Simulation summary

When Ba3Sr3Zn2CdSn3 [Imm2] is calculated with r2SCAN, the unit-cell edge length a is 5.808 angstrom, the unit cell dimension b is 17.43 angstrom, the c is 8.209 angstrom, the ρ is 5.093 g/cc and the nearest-neighbor distance averaged over all atoms is 3.539 angstrom.

We ran PBEsol on Pd2HfO6 [P-31m, #162] and found that its cell volume per atom is 11.1 Å³ per atom.

We ran PBEsol on Y4AsC2Se [P2/m, #10] and found that its lowest ω_opt(Γ) (< 0 if imaginary) is 114.8 cm^-1.

We ran PBEsol on ScCsH2P2O8 [P21/c, #14] ([100] axis strained by +4.5%, remaining dimensions unchanged) and found that its calculated band gap is 4.86 eV.